the calcium aluminum antimonide Ca6AlSb2 [P-62m] was studied in r2SCAN+rVV10, where its 3d-projected local density of states at the Fermi level per eV per calcium atom equals 0.34, its 3p-projected local density of states at the Fermi level per eV per aluminum atom equals 0.12, its 5s-projected local density of states at the Fermi level per eV per antimony atom equals 0.004 and its 5p-projected local density of states at the Fermi level per eV per antimony atom equals 0.047. VRh3Ga2 intermetallic [P4/mmm] was studied in r2SCAN, where its 3d-projected local density of states at the Fermi level per eV per vanadium atom equals 0.91, its 4d-projected local density of states at the Fermi level per eV per rhodium atom equals 0.30, its 4s-projected local density of states at the Fermi level per eV per gallium atom equals 0.017 and its 4p-projected local density of states at the Fermi level per eV per gallium atom equals 0.086. Within r2SCAN, Pd7SnSb2Te2 [I4/mmm] is found to have a 4d-projected local density of states at the Fermi level per eV per palladium atom of 0.22, a 5s-projected local density of states at the Fermi level per eV per tin atom of 0.032, a 5p-projected local density of states at the Fermi level per eV per tin atom of 0.29, a 5s-projected local density of states at the Fermi level per eV per antimony atom of 0.049, a 5p-projected local density of states at the Fermi level per eV per antimony atom of 0.39 and a 5s-projected local density of states at the Fermi level per eV per tellurium atom of 0.022. Within r2SCAN, Ru3Ir5 intermetallic [I-4m2] is found to have a 4d-projected local density of states at the Fermi level per eV per ruthenium atom of 1.02 and a 5d-projected local density of states at the Fermi level per eV per iridium atom of 0.71. Within r2SCAN, the iron rhodium antimonide FeRhSb4 [P-1] is found to have a 3d-projected local density of states at the Fermi level per eV per iron atom of 1.52, a 4d-projected local density of states at the Fermi level per eV per rhodium atom of 0.21, a 5s-projected local density of states at the Fermi level per eV per antimony atom of 0.020 and a 5p-projected local density of states at the Fermi level per eV per antimony atom of 0.19. Within r2SCAN, the barium copper oxide Ba3Cu2O6 [I4/mmm] is found to have a 5d-projected local density of states at the Fermi level per eV per barium atom of 0.018, a 3d-projected local density of states at the Fermi level per eV per copper atom of 0.31 and a 2p-projected local density of states at the Fermi level per eV per oxygen atom of 0.18. Within r2SCAN, YPdPt4 intermetallic [P-6m2] is found to have a 4d-projected local density of states at the Fermi level per eV per yttrium atom of 0.22, a 4d-projected local density of states at the Fermi level per eV per palladium atom of 0.46 and a 5d-projected local density of states at the Fermi level per eV per platinum atom of 0.69. Within r2SCAN+rVV10, Y2SnBi intermetallic [Cmcm] is found to have a 4d-projected local density of states at the Fermi level per eV per yttrium atom of 0.47, a 5s-projected local density of states at the Fermi level per eV per tin atom of 0.004, a 5p-projected local density of states at the Fermi level per eV per tin atom of 0.33, a 6s-projected local density of states at the Fermi level per eV per bismuth atom of 0.001 and a 6p-projected local density of states at the Fermi level per eV per bismuth atom of 0.086. the copper titanium sulfide Cu3Ti8S16 [C2/m] was studied in r2SCAN, where its 3d-projected local density of states at the Fermi level per eV per copper atom equals 0.16, its 3d-projected local density of states at the Fermi level per eV per titanium atom equals 1.04 and its 3p-projected local density of states at the Fermi level per eV per sulfur atom equals 0.12. Ba2PtAg intermetallic [Amm2] was studied in r2SCAN, where its 5d-projected local density of states at the Fermi level per eV per barium atom equals 0.72, its 5d-projected local density of states at the Fermi level per eV per platinum atom equals 0.13 and its 4d-projected local density of states at the Fermi level per eV per silver atom equals 0.023. Within r2SCAN, the titanium ruthenium telluride Ti6RuTe2 [P-62m] is found to have a 3d-projected local density of states at the Fermi level per eV per titanium atom of 1.10, a 4d-projected local density of states at the Fermi level per eV per ruthenium atom of 0.44, a 5s-projected local density of states at the Fermi level per eV per tellurium atom of 0.007 and a 5p-projected local density of states at the Fermi level per eV per tellurium atom of 0.035. LaYGa2 intermetallic [Amm2] was studied in r2SCAN, where its 5d-projected local density of states at the Fermi level per eV per lanthanum atom equals 0.83, its 4f-projected local density of states at the Fermi level per eV per lanthanum atom equals 0.049, its 4d-projected local density of states at the Fermi level per eV per yttrium atom equals 0.75, its 4s-projected local density of states at the Fermi level per eV per gallium atom equals 0.013 and its 4p-projected local density of states at the Fermi level per eV per gallium atom equals 0.29. Within r2SCAN, Sr3Au3In8 intermetallic [C2/m] is found to have a 4d-projected local density of states at the Fermi level per eV per strontium atom of 0.34, a 5d-projected local density of states at the Fermi level per eV per gold atom of 0.078, a 5s-projected local density of states at the Fermi level per eV per indium atom of 0.060 and a 5p-projected local density of states at the Fermi level per eV per indium atom of 0.30. Within r2SCAN, La3Ag11 intermetallic [Immm] is found to have a 5d-projected local density of states at the Fermi level per eV per lanthanum atom of 1.19, a 4f-projected local density of states at the Fermi level per eV per lanthanum atom of 0.14 and a 4d-projected local density of states at the Fermi level per eV per silver atom of 0.041. HfAu4Zn5 intermetallic [P4/mmm] was studied in r2SCAN, where its 5d-projected local density of states at the Fermi level per eV per hafnium atom equals 1.21, its 5d-projected local density of states at the Fermi level per eV per gold atom equals 0.062 and its 3d-projected local density of states at the Fermi level per eV per zinc atom equals 0.009. Ti3FePt12 intermetallic [P4/mmm] was studied in r2SCAN, where its 3d-projected local density of states at the Fermi level per eV per titanium atom equals 0.18, its 3d-projected local density of states at the Fermi level per eV per iron atom equals 0.54 and its 5d-projected local density of states at the Fermi level per eV per platinum atom equals 0.34.